Calculated properties

According to PBE, the (010) surface plane of Nb3Hf2 in No. 69 (slab thickness = 7.4 Å) has a work function Φ of 4.44 eV.
According to PBEsol, the (001) surface plane of Nb2TaCN2 in No. 71 (slab thickness = 4.7 Å) has a work function Φ of 3.68 eV.
At the PBEsol level, the (001) surface plane of rock salt indium(III) nitride (slab thickness = 4.7 Å) (remark: doubtful) shows a work function Φ of 4.33 eV.
According to PBEsol, the (010) surface of TaW in Cmmm (13.9 Å film) has a work function Φ of 4.87 eV.
At the PBEsol level, the (0001) surface plane of ReW4 in No. 166 (slab thickness = 4.5 Å) shows a work function Φ of 3.96 eV.
At the r²SCAN level, a (110)-oriented film of tantalum metal (slab thickness of about 14 Å) shows a work function Φ of 4.87 eV.
According to PBE, the (001) surface of Fe2Co3 in I4/mmm (7.1 Å film) has a work function Φ of 4.03 eV.
At the LDA level, the (010) surface plane of Nb2CrCN2 in No. 44 (slab thickness = 6.5 Å) shows a work function Φ of 3.67 eV.